Q: What does LDA give for InSc$_{2}$N$_{3}$ in P$\bar{3}$m1 ((0001) biaxial strain, ε = +1%)?
A: The lattice constant a is 3.223 Å, the lattice constant c is 7.653 Å, the density is 5.951 g/cm³, the mean distance to the nearest neighbour is 2.238 Å, the shortest distance from N to its first shell of neighbours is 2.219 Å and the longest distance from N to its first shell of neighbours is 2.298 Å.

Q: What does r²SCAN give for MoTiCaO$_{6}$ in P312 (+2% strain applied along the [0001] axis)?
A: The lattice constant a is 5.108 Å, the lattice constant c is 5.100 Å, the density is 4.033 g/cm³, the mean distance to the nearest neighbour is 1.975 Å, the shortest distance from Mo to its first shell of neighbours is 1.916 Å and the longest distance from Mo to its first shell of neighbours is 1.916 Å.